* Al2Ga2LaMg (space group P-3m1): r2SCAN average atomic basin volume of lanthanum from Bader analysis 24.2 Å³, average atomic basin volume of magnesium from Bader analysis 6.5 Å³, average atomic basin volume of gallium from Bader analysis 28.9 Å³, average atomic basin volume of aluminum from Bader analysis 17.7 Å³
* Ag3MgSb4Sr2 (space group P-4m2): r2SCAN+rVV10 average atomic basin volume of strontium from Bader analysis 21.3 Å³, average atomic basin volume of magnesium from Bader analysis 7.4 Å³, average atomic basin volume of silver from Bader analysis 23.6 Å³, average atomic basin volume of antimony from Bader analysis 35.8 Å³
* Al9Ir3Sr2 (space group C2/c): r2SCAN average atomic basin volume of strontium from Bader analysis 17.0 Å³, average atomic basin volume of iridium from Bader analysis 39.1 Å³, average atomic basin volume of aluminum from Bader analysis 10.6 Å³
* Hf2PdSi2 (space group Immm): r2SCAN average atomic basin volume of hafnium from Bader analysis 14.4 Å³, average atomic basin volume of palladium from Bader analysis 19.4 Å³, average atomic basin volume of silicon from Bader analysis 17.1 Å³
* Br9CsRb2Sb2 (space group P-3m1): r2SCAN+rVV10 average atomic basin volume of cesium from Bader analysis 40.4 Å³, average atomic basin volume of rubidium from Bader analysis 31.8 Å³, average atomic basin volume of antimony from Bader analysis 19.8 Å³, average atomic basin volume of bromine from Bader analysis 39.9 Å³
* La4PdGe3 (space group Pmm2): r2SCAN average atomic basin volume of lanthanum from Bader analysis 25.2 Å³, average atomic basin volume of palladium from Bader analysis 28.9 Å³, average atomic basin volume of germanium from Bader analysis 28.8 Å³
* CoCuPd4 (space group P4/mmm): r2SCAN average atomic basin volume of cobalt from Bader analysis 10.7 Å³, average atomic basin volume of palladium from Bader analysis 15.3 Å³, average atomic basin volume of copper from Bader analysis 10.9 Å³
* Ga2MnNb6 (space group P-62m): r2SCAN average atomic basin volume of niobium from Bader analysis 16.5 Å³, average atomic basin volume of manganese from Bader analysis 15.7 Å³, average atomic basin volume of gallium from Bader analysis 18.0 Å³
* Tl3Zn2VF9 (space group P-3m1): r2SCAN+U average atomic basin volume of thallium from Bader analysis 24.2 Å³, average atomic basin volume of zinc from Bader analysis 8.5 Å³, average atomic basin volume of vanadium from Bader analysis 10.1 Å³, average atomic basin volume of fluorine from Bader analysis 12.6 Å³
* BiSc2Se (space group R-3m): r2SCAN average atomic basin volume of scandium from Bader analysis 12.2 Å³, average atomic basin volume of bismuth from Bader analysis 38.6 Å³, average atomic basin volume of selenium from Bader analysis 31.2 Å³
* Ca3Ga3Zn8 (space group Immm): r2SCAN average atomic basin volume of calcium from Bader analysis 13.9 Å³, average atomic basin volume of zinc from Bader analysis 19.3 Å³, average atomic basin volume of gallium from Bader analysis 20.6 Å³
* Cl6HgRb4 (space group R-3c): r2SCAN+rVV10 average atomic basin volume of rubidium from Bader analysis 27.5 Å³, average atomic basin volume of mercury from Bader analysis 19.6 Å³, average atomic basin volume of chlorine from Bader analysis 33.6 Å³
* SrCaCu2Ga2 (space group P-3m1): r2SCAN average atomic basin volume of strontium from Bader analysis 20.4 Å³, average atomic basin volume of calcium from Bader analysis 13.7 Å³, average atomic basin volume of copper from Bader analysis 23.1 Å³, average atomic basin volume of gallium from Bader analysis 25.9 Å³
* AgCl6Fr2In (space group Fm-3m): r2SCAN+rVV10 average atomic basin volume of francium from Bader analysis 39.9 Å³, average atomic basin volume of silver from Bader analysis 18.6 Å³, average atomic basin volume of indium from Bader analysis 13.6 Å³, average atomic basin volume of chlorine from Bader analysis 29.3 Å³
* CdO (space group I4/mcm): r2SCAN average atomic basin volume of cadmium from Bader analysis 17.4 Å³, average atomic basin volume of oxygen from Bader analysis 14.9 Å³
* Hf3Ti3GaSb2 (space group P-62m): r2SCAN average atomic basin volume of hafnium from Bader analysis 17.9 Å³, average atomic basin volume of titanium from Bader analysis 12.8 Å³, average atomic basin volume of gallium from Bader analysis 22.6 Å³, average atomic basin volume of antimony from Bader analysis 30.1 Å³
* CuMg2Zn2 (space group Pmmn): r2SCAN average atomic basin volume of magnesium from Bader analysis 6.8 Å³, average atomic basin volume of copper from Bader analysis 19.3 Å³, average atomic basin volume of zinc from Bader analysis 23.6 Å³
* Al12Ti17 (space group I-43m): r2SCAN average atomic basin volume of titanium from Bader analysis 14.0 Å³, average atomic basin volume of aluminum from Bader analysis 20.3 Å³
* BaNaNbS4 (space group P2_1/c): r2SCAN+rVV10 average atomic basin volume of sodium from Bader analysis 10.1 Å³, average atomic basin volume of barium from Bader analysis 26.4 Å³, average atomic basin volume of niobium from Bader analysis 14.1 Å³, average atomic basin volume of sulfur from Bader analysis 33.4 Å³
* Na6IrO6(O2) (space group P-1): r2SCAN average atomic basin volume of sodium from Bader analysis 8.1 Å³, average atomic basin volume of iridium from Bader analysis 10.3 Å³, average atomic basin volume of oxygen from Bader analysis 15.5 Å³
* CaRu2Zn3 (space group P6/mmm): r2SCAN average atomic basin volume of calcium from Bader analysis 13.3 Å³, average atomic basin volume of ruthenium from Bader analysis 20.1 Å³, average atomic basin volume of zinc from Bader analysis 15.3 Å³
* B3Ru2 (space group P6_3/mmc): r2SCAN average atomic basin volume of ruthenium from Bader analysis 13.0 Å³, average atomic basin volume of boron from Bader analysis 6.9 Å³
* KPb (space group I4_1/acd): r2SCAN average atomic basin volume of potassium from Bader analysis 26.7 Å³, average atomic basin volume of lead from Bader analysis 53.5 Å³
* C8H20N2NiO6 (space group P2_1/c): r2SCAN+rVV10 average atomic basin volume of nitrogen from Bader analysis 12.5 Å³, average atomic basin volume of hydrogen from Bader analysis 5.2 Å³, average atomic basin volume of nickel from Bader analysis 9.1 Å³, average atomic basin volume of carbon from Bader analysis 7.6 Å³, average atomic basin volume of oxygen from Bader analysis 15.6 Å³
* CuLi3Te2 (space group Ibam): r2SCAN average atomic basin volume of lithium from Bader analysis 4.0 Å³, average atomic basin volume of copper from Bader analysis 15.9 Å³, average atomic basin volume of tellurium from Bader analysis 48.3 Å³
* As4Mg3Pd7 (space group C2/m): r2SCAN average atomic basin volume of magnesium from Bader analysis 6.0 Å³, average atomic basin volume of palladium from Bader analysis 19.7 Å³, average atomic basin volume of arsenic from Bader analysis 19.2 Å³
* C13H12N4O2 (space group P-1): r2SCAN+rVV10 average atomic basin volume of carbon from Bader analysis 9.4 Å³, average atomic basin volume of hydrogen from Bader analysis 5.6 Å³, average atomic basin volume of oxygen from Bader analysis 16.0 Å³, average atomic basin volume of nitrogen from Bader analysis 16.2 Å³
* AuBa8Sb5 (space group I-4): r2SCAN+rVV10 average atomic basin volume of barium from Bader analysis 30.6 Å³, average atomic basin volume of gold from Bader analysis 45.9 Å³, average atomic basin volume of antimony from Bader analysis 54.5 Å³
* BiCl6NaSn (space group P-31c): r2SCAN+rVV10 average atomic basin volume of sodium from Bader analysis 8.9 Å³, average atomic basin volume of bismuth from Bader analysis 20.3 Å³, average atomic basin volume of tin from Bader analysis 22.4 Å³, average atomic basin volume of chlorine from Bader analysis 33.4 Å³
* AsBaNa3Sb2Sr2 (space group Amm2): r2SCAN+rVV10 average atomic basin volume of sodium from Bader analysis 10.7 Å³, average atomic basin volume of barium from Bader analysis 31.2 Å³, average atomic basin volume of strontium from Bader analysis 22.9 Å³, average atomic basin volume of antimony from Bader analysis 58.0 Å³, average atomic basin volume of arsenic from Bader analysis 55.2 Å³
* H3O3Sc (space group R-3): r2SCAN average atomic basin volume of scandium from Bader analysis 8.5 Å³, average atomic basin volume of oxygen from Bader analysis 15.4 Å³, average atomic basin volume of hydrogen from Bader analysis 1.7 Å³
* GaNi3Te2 (space group P6_3/mmc): r2SCAN+rVV10 average atomic basin volume of nickel from Bader analysis 11.9 Å³, average atomic basin volume of gallium from Bader analysis 12.3 Å³, average atomic basin volume of tellurium from Bader analysis 30.1 Å³